DFT results

[r2SCAN molecular dynamics] O/Al(111) at a coverage of 3.6 atoms/nm², recoil ejection of AlO from the surface, outward-normal kick to the whole AlO group incl. shared ligands, 6 Al-Al, 1 Al-O and 2 O-Al bonds to the surface, Al 0.61 Å below the highest atom, 0.83 nm² cell, 0 K, single trajectory at 12.33 eV recoil: Δz of AlO at 7.28 fs = 0.530 angstrom, Δz of AlO at 14.6 fs = 1.04 angstrom, Δz of AlO at 22.01 fs = 1.51 angstrom, Δz of AlO at 31.16 fs = 2.04 angstrom, Δz of AlO at 40.97 fs = 2.54 angstrom, Δz of AlO at 51.33 fs = 3.02 angstrom